Calculated properties

## Mn2MgSr2F10 (space group C2/m)
DFT-r2SCAN results
calculated k-mesh bandgap (can be wider than the actual bandgap, values under 0.1 eV given as 0): 3.19 eV

## MnIrBa2O6 (space group I4/mmm)
DFT-r2SCAN results
calculated k-mesh bandgap (can be wider than the actual bandgap, values under 0.1 eV given as 0): 0.00 eV

## Ni3MnC3 (space group Pnma)
DFT-PBE results
calculated k-mesh bandgap (can be wider than the actual bandgap, values under 0.1 eV given as 0): 0.00 eV

## Al18Ni3Co5 (space group Cm)
DFT-PBE results
calculated k-mesh bandgap (can be wider than the actual bandgap, values under 0.1 eV given as 0): 0.00 eV

## Sn4Ga2Mn6Mg (space group P6/mmm)
DFT-PBE results
calculated k-mesh bandgap (can be wider than the actual bandgap, values under 0.1 eV given as 0): 0.00 eV

## LiMn2Ge3O9 (space group P-1)
DFT-r2SCAN results
calculated k-mesh bandgap (can be wider than the actual bandgap, values under 0.1 eV given as 0): 1.02 eV

## Sn2V3O9 (space group Cc)
DFT-r2SCAN results
calculated k-mesh bandgap (can be wider than the actual bandgap, values under 0.1 eV given as 0): 0.62 eV

## CoNdSrO4 (space group Cmcm)
DFT-r2SCAN results
remark: 4f levels left out
calculated k-mesh bandgap (can be wider than the actual bandgap, values under 0.1 eV given as 0): 0.00 eV

## GaCoLi2F7 (space group Imma)
DFT-r2SCAN results
calculated k-mesh bandgap (can be wider than the actual bandgap, values under 0.1 eV given as 0): 1.68 eV

## SrEu2Cl6 (space group P4_2/mnm)
PBE+U results
calculated k-mesh bandgap (can be wider than the actual bandgap, values under 0.1 eV given as 0): 3.13 eV

## NiCdRbF6 (space group Imma)
PBE+U results
calculated k-mesh bandgap (can be wider than the actual bandgap, values under 0.1 eV given as 0): 1.91 eV

## LiPtNiF6 (space group P42nm)
DFT-r2SCAN results
calculated k-mesh bandgap (can be wider than the actual bandgap, values under 0.1 eV given as 0): 0.70 eV

## SnNi7O12 (space group R-3)
PBE+U results
calculated k-mesh bandgap (can be wider than the actual bandgap, values under 0.1 eV given as 0): 0.35 eV

## Al2V2SrO7 (space group P1)
PBE+U results
calculated k-mesh bandgap (can be wider than the actual bandgap, values under 0.1 eV given as 0): 2.01 eV

## VMnCu3Sb4 (space group P6_3/mmc)
DFT-PBE results
calculated k-mesh bandgap (can be wider than the actual bandgap, values under 0.1 eV given as 0): 0.00 eV

## Ba3CoMnO6 (space group R-3c)
PBE+U results
calculated k-mesh bandgap (can be wider than the actual bandgap, values under 0.1 eV given as 0): 0.00 eV